Calculated properties

| Crystal | System | Functional | Remark | Core-level C 1s binding-energy shift (relative to C bonded to 2 H and 2 C in gaseous Mg(EtCp)2) [eV] |
|---|---|---|---|---|
| α-cristobalite SiO2(101) surface with 4.9 single silanol groups per nm² | C atom (bonded to 2 H and 2 C; one of 2 alike) of intact adsorbed Mg(EtCp)2, 0.61 nm⁻² coverage | PBEsol ΔSCF on r²SCAN+rVV10 geometries | not checked against measurements | -0.93 |